DFT results

Formula & Space group & Case & Method & Remark & γ$_{surf}$ [J m⁻²] & measured \\
\hline
Pt2Mo-type VNi2 & Immm & (100) surface, 5.0 Å film & PET-OMat-S (machine-learned potential) & - & 2.71 & - \\
Ta$_{2}$Co (101) surface & I4/mcm & 9.5 Å film & MACE-MPA-0 (machine-learned potential) & - & 2.56 & - \\
rhombohedral Al$_{4}$C$_{3}$ (11-20) surface & R-3m & 5.0 Å film & DFT-PBEsol & - & 2.11 & - \\
MgCd$_{2}$Te$_{3}$ (11-20) surface & P3m1 & 7.0 Å film & SevenNet-0 (machine-learned potential) & - & 0.23 & - \\
LiTaO$_{3}$ (010) surface & Cmcm & 3.8 Å film & MACE-MPA-0 (machine-learned potential) & - & 2.81 & - \\
ordered Hf$_{0.5}$Zr$_{0.5}$O$_{2}$ (010) surface & Pc & 15.9 Å film & DFT-PBE & - & 1.18 & - \\
CsSrBr$_{3}$ (001) surface & Pnma & 8.1 Å film & PET-OMat-S (machine-learned potential) & - & 0.17 & - \\
BaLaGaO$_{4}$ (100) surface & I4mm & 4.0 Å film & CHGNet 0.3.0 (machine-learned potential) & - & 0.55 & - \\
MgBC (11-20) surface & P-6m2 & 5.7 Å film & PBE+D3(BJ) & doubtful: it includes the strain energy of another functional's geometry & 2.14 & - \\
NbW$_{2}$Si$_{6}$ (110) surface & C2/m & 8.6 Å film & DFT-PBE & - & 2.24 & - \\
ordered AlP$_{0.4}$As$_{0.6}$ (100) surface & Imm2 & 4.0 Å film & DFT-PBEsol & - & 0.72 & - \\
Li$_{2}$AgGe (110) surface & Fm-3m & 8.7 Å film & rev-vdW-DF2 & doubtful: it includes the strain energy of another functional's geometry & 0.71 & - \\
ScAlO$_{3}$ (11-20) surface & R3c & 10.2 Å film & DFT (LDA) & doubtful: it includes the strain energy of another functional's geometry & 1.91 & - \\
Ta3Ge4Si2 & C2 & (001) surface, 20.0 Å film & optB86b-vdW & doubtful: it includes the strain energy of another functional's geometry & 2.26 & - \\
alpha-Al$_{2}$O$_{3}$ (0001) surface & R-3c & 8.7 Å film & DFT-PBE & doubtful: it includes the strain energy of another functional's geometry & 1.64 & Al2O3 (R-3c): mean surface energy = 1 J/m² (from equilibrium with liquid nickel, sessile drop) \\
ferroelectric LiNbO3 & R3c & (11-20) surface, 7.7 Å film & DFT-PBE & doubtful: it includes the strain energy of another functional's geometry & 1.02 & - \\